C4H8N2O3 [P21, #4]
functional: SCAN
mean electron mass: 2.54 electron masses

SrMgO4 [C2, #5]
functional: WC
mean electron mass: 1.36 electron masses